Simulation summary

PBEsol gives the (010) facet of orthorhombic HfZrVN<sub>3</sub> (Imm2) (8.9 Å film) (remark: doubtful) a near-E<sub>F</sub> spin polarization of 44.10 %. HSE06 gives orthorhombic Ni<sub>2</sub>GaGe<sub>2</sub> (Pmmn) (remark: doubtful: it includes the strain energy of another functional's geometry) a heat of formation of -0.25 eV/atom. r2SCAN gives Mg on the Al site in orthorhombic YAlGeO<sub>5</sub> (Pbam) (1 in 4) a total spin moment per cell of 1 μ_B and a max. atomic spin moment m<sub>s</sub> of 0.415 μ_B. AM05 predicts that monoclinic Cs<sub>2</sub>ZnSbH (P2<sub>1</sub>/m) has a heat of formation of -0.39 eV/atom. PBEsol gives ErFe2Si2 (I4/mmm) a magnetic moment per atom of 0.68 Bohr magnetons per atom. PBEsol gives the (010) surface of RuIr2Co (Cm) (5.4 Å film) (remark: doubtful) a magnetic moment per atom of 0.58 Bohr magnetons per atom. PBEsol gives a thin (010)-oriented layer of Ba<sub>3</sub>IrO<sub>6</sub> (about 12 Å thick (on the ordered crystal's own axes)) (remark: not the ground state) an electronic density of states near the Fermi level (within about 0.2 eV) of 0.321 states/eV per atom, a near-E<sub>F</sub> spin polarization of 8.96 % and a max. atomic spin moment m<sub>s</sub> of 1.204 μ_B. r2SCAN predicts that a (10-10) film of La3In2Ge (about 9 Å thick (on the ordered crystal's own axes), with Al for the outermost In) has an E<sub>vac</sub> − E<sub>F</sub> of 2.87 eV. r²SCAN+rVV10 gives Sn on the Bi site in a sheet of NiBi<sub>2</sub>F<sub>8</sub> (1 in 6) (remark: not the ground state; doubtful) an electron affinity (EA) of 5.53 eV. PBEsol gives a thin (110)-oriented layer of Mg<sub>4</sub>AgIn<sub>5</sub> (about 9 Å thick, with Ga for the outermost In) an E<sub>vac</sub> − E<sub>F</sub> of 3.95 eV. r²SCAN+rVV10+SOC predicts that a neutral vacant C site (next to 6 Ti) in trigonal HfTi<sub>2</sub>C<sub>2</sub>N (P3m1) (54-atom cell) has an electronic density of states near the Fermi level (within about 0.4 eV) of 0.234 states/eV per atom. HSE06 gives monoclinic Y<sub>2</sub>AlN<sub>3</sub> (C2/m) a theoretical electronic band gap of 1.60 eV. LDA predicts that a thin (110)-oriented layer of CoPt<sub>5</sub> (about 8 Å thick ({100} on the underlying cubic axes), with Ni for the outermost Co) has an electronic density of states near the Fermi level (within about 0.2 eV) of 1.559 states/eV per atom, a near-E<sub>F</sub> spin polarization of -9.81 % and a max. atomic spin moment m<sub>s</sub> of 1.887 μ_B. HISS gives neutral N at an interstitial site in tetragonal CuMn<sub>4</sub>GaSe<sub>8</sub> (I-4m2) (28-atom cell) a total spin moment per cell of 31 μ_B and a max. atomic spin moment m<sub>s</sub> of 4.295 μ_B. r2SCAN gives a neutral vacant Ca site (6-fold site) in triclinic Ca<sub>2</sub>Zn<sub>2</sub>As<sub>3</sub> (P-1) (28-atom cell) an average outward movement of the atoms coordinating the defect site of -0.003 angstrom and a maximum atomic displacement in the host lattice of 0.159 angstrom. r2SCAN predicts that the (100) surface of Al2O3 (Cmc21) (19.4 Å film) has an electron affinity (EA) of 6.59 eV. When Al2O3 (amorphous) is measured, the electron affinity is 3 eV. r2SCAN gives Ge on the Al site in tetragonal CaGa<sub>3</sub>Al (I4mm) (1 in 9) a substitutional energy of 0.18 eV. PBEsol gives the (10-10) facet of trigonal Cs<sub>3</sub>Cl<sub>2</sub>Br (P-3m1) (12.8 Å film) an electron affinity (EA) of 1.67 eV. TASK gives rhombohedral SrSiO<sub>3</sub> (R-3m) a hole effective mass (harmonic mean over directions) of 1.426 m₀. PBEsol predicts that the (110) facet of tetragonal YSc<sub>2</sub>Pd<sub>3</sub> (P4/mmm) (9.4 Å film) has an E<sub>vac</sub> − E<sub>F</sub> of 3.42 eV. PET-MAD-S 1.6 (machine-learned potential) predicts that the (010) facet of monoclinic Ba<sub>2</sub>InPbP (P2<sub>1</sub>/m) (4.7 Å film) has a surface energy per unit area of 0.51 J m⁻². PBEsol predicts that the (010) facet of monoclinic Ta<sub>3</sub>Nb<sub>2</sub>VC<sub>6</sub> (C2/m) (4.7 Å film) has an electronic density of states near the Fermi level (within about 0.2 eV) of 0.651 states/eV per atom. rVV10 predicts that a freestanding sheet of rhombohedral Sn<sub>2</sub>HfSiO<sub>6</sub> (R3) (1 layer) has a heat of formation of -2.35 eV/atom. PET-OMAD-S (machine-learned potential) predicts that N substituting for C (site 2 of 2) in Hf5C3Sn2 (C2/m) (1 in 9) has a substitutional energy of -1.76 eV.